At the PBEsol on HSE06 geometries level, the (Vac_Mg–Ga_Mg) defect complex in magnesium oxide [Fm-3m] (charge +2, spin 3/2, about C2v symmetry, nucleus: O with 6 Mg at 2.09 to 2.14 Å, 5.12 Å from the atom with the most spin, mean of 2 alike) shows an isotropic ¹⁷O hyperfine constant A_iso of -0.51 MHz, a ¹⁷O dipolar hyperfine coupling T (A∥ = a_iso + 2T) of -2.27 MHz, a ¹⁷O quadrupole coupling constant of -0.88 MHz and a spin-up minus spin-down electron count in the atom's Voronoi cell of 0.048 electrons.